We ran PBEsol on the (101) surface of BaFe₂Se₄ (I4/m) (film 12.9 angstroms in thickness) (remark: not the ground state; doubtful) and found that its density of states within about 0.2 eV of the Fermi energy is 0.979 states/eV per atom.